Simulation summary

Compound & Symmetry & System & Theory & Remark & Result \\
\hline
Mo2 Se4 Te2 W1 & P3m1 & - & r²SCAN and r²SCAN+rVV10 & - & static permittivity 13.7 \\
orthorhombic lanthanum dititanate & Cmc21 & - & hybrid DFT (HSE06) & - & electronic permittivity 4.71; refractive index 2.17; birefringence 0.076; reflectance below the gap 0.136; electronic polarisability 18.4 Å³ per formula unit \\
Ni2O(SO4) & C2/m & - & r²SCAN+U & - & rms displacement along one axis at 0 K (Ni) 0.043 Å; rms displacement along one axis at 0 K (S) 0.041 Å; rms displacement along one axis at 0 K (O) 0.061 Å \\
Na1 S7 Si1 Y3 & P63 & - & DFT (r2SCAN) & - & mean longitudinal polar phonon 36 meV \\
Al1 Cu1 Hg2 Te4 & Pmn21 & - & r²SCAN+rVV10 & - & energy above hull 7 meV/atom; cohesive energy 2.69 eV/atom; density 6.80 g/cm³; formation energy with spin-orbit coupling -0.275 eV/atom \\
stannite-type copper zinc tin sulfide & - & - & r²SCAN + spin-orbit coupling & The undoped crystal's own electrons and holes change the coefficient by 10 μV/K or more up to 10¹⁹ per cm³ at 600 K and up to 10²⁰ at 900 K, and the second set's often at heavier doping and lower temperature too. Those values, of which some even have their sign reversed, hang on the gap, and on giving electrons and holes the same relaxation time. r2SCAN usually makes a gap too narrow. HSE06 gives these bands a gap of 1.16 eV & undoped conductivity over relaxation time (300 K) 0.0029 ×10¹⁸ per Ω m s; undoped conductivity over relaxation time (600 K) 0.19 ×10¹⁸ per Ω m s; undoped conductivity over relaxation time (900 K) 0.91 ×10¹⁸ per Ω m s \\
Hg1 Na2 Pb1 & F-43m & positive charge carriers (holes) & HSE06 + spin-orbit coupling & - & Seebeck coefficient at 900 K (doping 1e+18 per cm³) -65 μV/K; Seebeck coefficient at 900 K (doping 1e+19 per cm³) -65 μV/K; Seebeck coefficient at 900 K (doping 1e+20 per cm³) -59 μV/K; Seebeck coefficient at 900 K (doping 1e+21 per cm³) 29 μV/K \\
Ag2 Al1 B1 S4 & I-4 & - & DFT (r2SCAN) & - & band gap's slope at 300 K (by thermal expansion) -0.04 meV/K; band gap's zero point shift (by thermal expansion) -26 meV; band gap's shift at 300 K (by thermal expansion) -27 meV \\
ScRu6P4 & P-6m2 & - & DFT (r2SCAN) & - & mean phonon frequency (Sc) 165 cm-1; mean phonon frequency (Ru) 192 cm-1; mean phonon frequency (P) 330 cm-1 \\
Ca1 H6 La1 Na1 & P3 & at 300 kelvin & DFT (r2SCAN) & - & median free path (heat carriers) 6.2 nm; median speed (heat carriers) 2.4 km/s; median lifetime (heat carriers) 2.2 ps \\
Nb1 Pd2 & Immm & 3d core orbital of palladium, reference: palladium, in space group 225 & DFT (r2SCAN) & - & binding energy from the Fermi level 336.38 eV; binding energy shift 1.30 eV; initial state part of the shift 0.80 eV; screening part of the shift 0.50 eV \\
As1 Cu3 S1 Se3 & Cm & positive charge carriers (holes) & r²SCAN + spin-orbit coupling & The undoped crystal's own electrons and holes change the coefficient by 10 μV/K or more up to 10²¹ per cm³ at 300 K, up to 10²¹ at 600 K and up to 10²¹ at 900 K, and the second set's often at heavier doping and lower temperature too. Those values hang on the overlap, and on giving electrons and holes the same relaxation time. r2SCAN can close a real gap. HSE06 gives these bands no gap & Seebeck coefficient at 900 K (doping 1e+18 per cm³) 47 μV/K; Seebeck coefficient at 900 K (doping 1e+19 per cm³) 48 μV/K; Seebeck coefficient at 900 K (doping 1e+20 per cm³) 50 μV/K; Seebeck coefficient at 900 K (doping 1e+21 per cm³) 65 μV/K \\
nadorite (PbSbO2Cl) & - & at 300 kelvin & DFT (r2SCAN) & - & frequency below which heat is carried (50%) 50 cm-1; frequency below which heat is carried (90%) 346 cm-1 \\
ordered Ba0.2Sr0.8O & C2/m & - & DFT (r2SCAN) & - & highest phonon frequency 465 cm-1; highest longitudinal phonon frequency at gamma 465 cm-1; mean phonon frequency 208 cm-1; Debye temperature of the mean phonon frequency 400 K; widest phonon gap 0 cm-1; zero point energy 38.7 meV/atom \\
magnesium tetraphosphide & P21/c & - & HSE06 + spin-orbit coupling & - & undoped conductivity over relaxation time (600 K) 5e-05 ×10¹⁸ per Ω m s; undoped conductivity over relaxation time (900 K) 0.0051 ×10¹⁸ per Ω m s \\
C18H24CdN10O6 & P-1 & conduction electrons & r²SCAN + spin-orbit coupling & The electrons are so heavy that they may hop rather than move in bands, which the calculation assumes & Seebeck coefficient at 300 K (doping 1e+18 per cm³) -746 μV/K; Seebeck coefficient at 300 K (doping 1e+19 per cm³) -548 μV/K; Seebeck coefficient at 300 K (doping 1e+20 per cm³) -349 μV/K; Seebeck coefficient at 300 K (doping 1e+21 per cm³) -148 μV/K \\
1:2 ordered perovskite barium magnesium tantalate & - & - & DFT (r2SCAN) & - & highest phonon frequency 820 cm-1; highest longitudinal phonon frequency at gamma 813 cm-1; mean phonon frequency 311 cm-1; Debye temperature of the mean phonon frequency 596 K; widest phonon gap 48 cm-1; zero point energy 57.8 meV/atom \\
scandium(III) selenide & Fddd & - & DFT (r2SCAN) & - & static permittivity 21.3 \\
silver copper sulfide & Pnma & conduction electrons & HSE06 + spin-orbit coupling & - & highest power factor over relaxation time (300 K) 22 ×10¹⁰ W/(m K² s); highest power factor over relaxation time (600 K) 54 ×10¹⁰ W/(m K² s); highest power factor over relaxation time (900 K) 82 ×10¹⁰ W/(m K² s) \\
hafnium diarsenide & Pnma & - & DFT (r2SCAN) & - & states at Fermi level with spin-orbit coupling 0.09 per eV per atom \\
ruthenium sesquisilicide & Pbcn & - & DFT (r2SCAN) & - & mean on site force constant (Ru) 335 N/m; mean on site force constant (Si) 189 N/m \\
copper tungsten selenide & I-42m & conduction electrons & r²SCAN + spin-orbit coupling & The undoped crystal's own electrons and holes change the coefficient by 10 μV/K or more up to 10¹⁸ per cm³ at 900 K, and the second set's often at heavier doping and lower temperature too. Those values hang on the gap, and on giving electrons and holes the same relaxation time. r2SCAN usually makes a gap too narrow. HSE06 gives these bands a gap of 1.89 eV & Seebeck coefficient at 300 K (doping 1e+18 per cm³) -654 μV/K; Seebeck coefficient at 300 K (doping 1e+19 per cm³) -457 μV/K; Seebeck coefficient at 300 K (doping 1e+20 per cm³) -270 μV/K; Seebeck coefficient at 300 K (doping 1e+21 per cm³) -127 μV/K \\
ordered AuSe0.5S0.5 & Cm & - & r²SCAN+rVV10 and r²SCAN & - & elastic constant (C44) 18.6 GPa; elastic constant (C55) 16.9 GPa; elastic constant (C66) 4.7 GPa; elastic constant (C15) -11.4 GPa; elastic constant (C25) 5.6 GPa; elastic constant (C35) -6.4 GPa \\
ordered AgGaTe1.5Se0.5 & C2 & - & r²SCAN + spin-orbit coupling & The undoped crystal's own electrons and holes change the coefficient by 10 μV/K or more up to 10¹⁸ per cm³ at 900 K, and the second set's often at heavier doping and lower temperature too. Those values hang on the gap, and on giving electrons and holes the same relaxation time. r2SCAN usually makes a gap too narrow. HSE06 gives these bands a gap of 1.11 eV & undoped conductivity over relaxation time (600 K) 0.0039 ×10¹⁸ per Ω m s; undoped conductivity over relaxation time (900 K) 0.065 ×10¹⁸ per Ω m s \\